Calculated properties

crystal & space group & method & remark & result \\
\hline
cesium bismuth selenide CsBiSe2 & R-3m & HSE06 hybrid DFT & - & computed minimum direct band gap 2.07 eV; computed band gap with SOC 1.13 eV; computed Eg^dir (with SOC) 1.46 eV \\
C9H13N3O4 & P-1 & HSE06 hybrid DFT & - & computed minimum direct band gap 4.31 eV; computed band gap with SOC 4.04 eV \\
tantalum tungsten selenide Ta4WSe10 & Cm & r2SCAN+rVV10 & - & Fermi-level density of states 0.20 per eV per atom \\
Ce2PdSi3 & P6/mmm & r2SCAN meta-GGA & - & electric field gradient Vzz at Pd 12.2 ×10²¹ V/m²; EFG asymmetry (Pd) 0.00; magnitude of the Pd quadrupole coupling constant 194 MHz; maximum palladium nuclear quadrupole resonance (NQR) frequency 58.3 MHz; electric field gradient Vzz at Si 2.01 ×10²¹ V/m²; EFG asymmetry (Si) 0.07 \\
intermetallic YCuGa3 & I-4m2 & r2SCAN meta-GGA & - & bulk modulus 96 GPa \\
Ni8Ge2P & Immm & r2SCAN meta-GGA & - & Fermi-level density of states 0.53 per eV per atom \\
AuAsOS & P2_1 & r2SCAN meta-GGA & - & shear modulus μ 7.9 GPa; Young's modulus (Y) 20.0 GPa; Poisson ratio (ν) 0.27; mass density 5.78 g cm⁻³; bulk modulus 12.1 GPa; A^U 2.2 \\
C16H28MnN10O10 & P-1 & r2SCAN+rVV10 shifted to the HSE06 gap & - & static refractive index n(0) 1.61; high-frequency relative permittivity 2.60; n at 589 nm 1.63; static electronic birefringence 0.128; birefringence Δn at 589 nm 0.136; Abbe number 51 \\
β-gallium(II) sulfide & P6_3/mmc & r2SCAN+rVV10 & - & density-of-states mass of conduction electrons 1.7 m_e; effective density of states for electrons at T = 300 K 5.7e+19 per cm³; energy offset of the second conduction band from the first 0.23 eV; hole effective mass mp* 0.54 m_e; DOS effective mass m*_DOS (holes) 1.2 m_e; valence band effective density of states Nv at 300 K 3.1e+19 per cm³ \\
calcium gold silicide CaAuSi & P6_3/mmc & r2SCAN meta-GGA & - & Au–Si nearest-neighbor distance 2.45 Å; Ca–Au nearest-neighbor distance 3.23 Å \\
hafnium boride Hf5B6 & Cmmm & r2SCAN meta-GGA & - & density of states at the Fermi level with spin-orbit coupling 0.31 per eV per atom; cohesive energy with SOC 6.97 eV per atom \\
Ba2Zn(BO3)2 & R-3m & r2SCAN meta-GGA & elastically unstable & mass density 5.53 g cm⁻³ \\
AmMoN3 & C2/c & r2SCAN meta-GGA & - & density of states at the Fermi level with spin-orbit coupling 0.61 per eV per atom \\
intermetallic Ho5NiPb3 & P6_3/mcm & r2SCAN meta-GGA & - & mean Ho Bader volume 18.9 Å^3; mean Ni Bader volume 23.0 Å^3; mean Pb Bader volume 39.7 Å^3 \\
vanadium monosulfide (VS) & Cmcm & r2SCAN meta-GGA & - & maximum sphere-projected spin moment 2.22 μB; energy of the lowest competing magnetic order relative to the lowest altermagnetic order -189 meV per magnetic atom \\
intermetallic SrLaPt & P4/mmm & r2SCAN meta-GGA & - & colour parameter L* 82; CIE a* -8; CIE 1976 b* coordinate 29; C*ab 30 \\
ZnAsF5 & C2/c & r2SCAN meta-GGA & - & magnitude of the As quadrupole coupling constant 172 MHz; maximum arsenic nuclear quadrupole resonance (NQR) frequency 86.5 MHz \\
Ba6As3N & R-3 & HSE06 hybrid DFT & - & computed minimum direct band gap 1.36 eV; computed band gap with SOC 1.23 eV \\
MgAg4Sn & Cmmm & r2SCAN meta-GGA & - & spectral width of the hyperbolic regime 0.00 eV; mean interband ε″ (800–2500 nm) 24 \\
Pd8GaGe2 & C2/m & r2SCAN meta-GGA & - & Pd 4d projected DOS at the Fermi level (states/eV per Pd atom) 0.28; Ga 4s projected DOS at the Fermi level (states/eV per Ga atom) 0.066; Ga 4p projected DOS at the Fermi level (states/eV per Ga atom) 0.44; Ge 4s projected DOS at the Fermi level (states/eV per Ge atom) 0.10; Ge 4p projected DOS at the Fermi level (states/eV per Ge atom) 0.41 \\
Ba2ZnSbN & P2_1/m & r2SCAN+rVV10 & - & E_hull 0.0 meV per atom; cohesive energy of the solid 3.67 eV per atom; mass density 5.59 g cm⁻³; formation enthalpy with spin-orbit coupling -0.927 eV per atom \\
lanthanum magnesium germanide La4Mg5Ge6 & Cmc2_1 & r2SCAN meta-GGA & - & La 5d projected DOS at the Fermi level (states/eV per La atom) 0.12; La 4f projected DOS at the Fermi level (states/eV per La atom) 0.030; Ge 4s projected DOS at the Fermi level (states/eV per Ge atom) 0.002; Ge 4p projected DOS at the Fermi level (states/eV per Ge atom) 0.095 \\
Mg6PdSb2 & P-62m & r2SCAN meta-GGA & - & magnitude of the Sb quadrupole coupling constant 61.9 MHz; maximum antimony nuclear quadrupole resonance (NQR) frequency 18.6 MHz \\
C9H10HoNO9 & P-1 & r2SCAN+rVV10 & - & stiffness coefficient c45 -5.8 GPa; stiffness coefficient c46 0.4 GPa; stiffness coefficient c56 -2.2 GPa \\